Compound, Method, Result
orthorhombic AuSn4 (001)/tetragonal CoGa3 (100) junction, r²SCAN+rVV10, shortest distance across 2.53 Å
cubic lanthanum dihydride (110)/cubic gallium arsenide (110) junction, r²SCAN+rVV10, shortest distance across 2.73 Å; interface dipole -2.47 eV